Simulation summary

Within HSE06, the neutral point defect V_Cd in tetragonal Cd2Hg5Te7 [#119] (28-atom cell) (remark: doubtful: the moment doesn't fit the electron count, so bands are partly filled on this k-mesh) is found to have a calculated max. energy gap near EF of 0.235 eV, a calculated gap between the highest occupied and lowest unoccupied levels of 0.000 eV, a net spin magnetic moment per cell of 0.750 Bohr magnetons and a highest spin moment of any atom of 0.209 Bohr magnetons.
Within DSH, the neutral point defect V_O (next to 4 La) in trigonal La3Y2LuO9 [#156] (45-atom cell) is found to have a calculated max. energy gap near EF of 4.173 eV and a calculated gap between the highest occupied and lowest unoccupied levels of 1.766 eV.
A neutral Ga vacancy in GaB2P2Sb [P3m1] (24-atom cell) was studied in HSE06, where its calculated max. energy gap near EF equals 0.382 eV and its calculated gap between the highest occupied and lowest unoccupied levels equals 0.000 eV.
Within DSH, rhombohedral Ga7Te10 [#155] is found to have a calculated max. energy gap near EF of 1.700 eV and a calculated gap between the highest occupied and lowest unoccupied levels of 1.700 eV.